compound  space group  system  method  remark  result
4H-SiC  P63mc, no. 186  Hg_Si, lowest-energy configuration for each charge state  r²SCAN  not checked against measurements  lowest principal value of the elastic dipole tensor for q = -1, EF = E_VBM (positive = expansive) 9.9 eV; middle of the three eigenvalues of the elastic dipole P, charge state q = -1, Fermi level pinned at the VBM, P > 0 for expansion 17.0 eV; elastic dipole tensor, max. principal value (q = -1, EF at VBM, > 0 for expansion) 22.1 eV
Si  -  B_Si–Ga_Si pair, lowest-energy configuration for each charge state  HSEsol  -  lowest principal value of the elastic dipole tensor for q = -1, EF = E_VBM (positive = expansive) -12.2 eV; middle of the three eigenvalues of the elastic dipole P, charge state q = -1, Fermi level pinned at the VBM, P > 0 for expansion -6.5 eV; elastic dipole tensor, max. principal value (q = -1, EF at VBM, > 0 for expansion) -6.5 eV
β-Ga2O3  C2/m, no. 12  F_O–Vac_Ga pair, lowest-energy configuration for each charge state  r²SCAN  not checked against measurements  lowest principal value of the elastic dipole tensor for q = -2, EF = E_VBM (positive = expansive) -15.2 eV; middle of the three eigenvalues of the elastic dipole P, charge state q = -2, Fermi level pinned at the VBM, P > 0 for expansion 3.9 eV; elastic dipole tensor, max. principal value (q = -2, EF at VBM, > 0 for expansion) 6.4 eV
m-ZrO2  -  Cl_O–Vac_O pair, lowest-energy configuration for each charge state  HSE06  not checked against measurements  lowest principal value of the elastic dipole tensor for q = +3, EF = E_VBM (positive = expansive) 8.2 eV; middle of the three eigenvalues of the elastic dipole P, charge state q = +3, Fermi level pinned at the VBM, P > 0 for expansion 11.7 eV; elastic dipole tensor, max. principal value (q = +3, EF at VBM, > 0 for expansion) 17.6 eV
hexagonal La2O3  P-3m1  N on O's site next to a vacancy of O, in its lowest form at each charge  r²SCAN  the supercell may bias an open shell's anisotropy; not checked against measurements  lowest eigenvalue of the elastic dipole tensor in charge state 0 (positive for lattice expansion) 2.3 eV; intermediate eigenvalue of the elastic dipole tensor in charge state 0 (positive for lattice expansion) 7.5 eV; elastic dipole tensor, max. principal value (q = 0, > 0 for expansion) 7.7 eV
GaP  -  Cl_i, lowest-energy state along the hop path  r²SCAN  a rival form or path lies close; not checked against measurements  lowest principal value of the elastic dipole tensor for q = +1, EF = E_VBM (positive = expansive) 7.2 eV; middle of the three eigenvalues of the elastic dipole P, charge state q = +1, Fermi level pinned at the VBM, P > 0 for expansion 7.3 eV; elastic dipole tensor, max. principal value (q = +1, EF at VBM, > 0 for expansion) 26.1 eV
InGaZnO4  P2/m, no. 10  Au_Ga, ordered-cation model, ground-state structure for each q  r²SCAN  not checked against measurements  lowest eigenvalue of the elastic dipole tensor in charge state 0 (positive for lattice expansion) 6.2 eV; intermediate eigenvalue of the elastic dipole tensor in charge state 0 (positive for lattice expansion) 8.5 eV; elastic dipole tensor, max. principal value (q = 0, > 0 for expansion) 15.5 eV
β-Si3N4  P63/m, no. 176  C_N–H_i pair, lowest-energy configuration for each charge state  DD-r²SCAN  not checked against measurements  lowest eigenvalue of the elastic dipole tensor in charge state 0 (positive for lattice expansion) 2.7 eV; intermediate eigenvalue of the elastic dipole tensor in charge state 0 (positive for lattice expansion) 8.0 eV; elastic dipole tensor, max. principal value (q = 0, > 0 for expansion) 10.6 eV
cubic diamond (C)  -  Ti_C, lowest-energy configuration for each charge state  r²SCAN  -  lowest principal value of the elastic dipole tensor for q = +1, EF = E_VBM (positive = expansive) 14.7 eV; middle of the three eigenvalues of the elastic dipole P, charge state q = +1, Fermi level pinned at the VBM, P > 0 for expansion 36.3 eV; elastic dipole tensor, max. principal value (q = +1, EF at VBM, > 0 for expansion) 46.0 eV
rutile GeO2  P42/mnm, no. 136  F_O–Vac_Ge pair, lowest-energy configuration for each charge state  DD-r²SCAN  the supercell may bias an open shell's anisotropy; not checked against measurements  lowest principal value of the elastic dipole tensor for q = -2, EF = E_VBM (positive = expansive) 1.1 eV; middle of the three eigenvalues of the elastic dipole P, charge state q = -2, Fermi level pinned at the VBM, P > 0 for expansion 9.2 eV; elastic dipole tensor, max. principal value (q = -2, EF at VBM, > 0 for expansion) 15.7 eV
θ-CuAl2  I4/mcm, no. 140  Ti_Cu  PBEsol  not checked against measurements  lowest principal elastic dipole moment (positive sign: defect expands the lattice) 7.1 eV; middle principal value of the elastic dipole tensor Pij (positive = expands the crystal) 7.1 eV; elastic dipole tensor, max. principal value (> 0 for expansion) 7.3 eV
AlN  -  Ca_Al, lowest-energy configuration for each charge state  DD-r²SCAN  not checked against measurements  lowest principal value of the elastic dipole tensor for q = -1, EF = E_VBM (positive = expansive) 8.3 eV; middle of the three eigenvalues of the elastic dipole P, charge state q = -1, Fermi level pinned at the VBM, P > 0 for expansion 23.0 eV; elastic dipole tensor, max. principal value (q = -1, EF at VBM, > 0 for expansion) 23.0 eV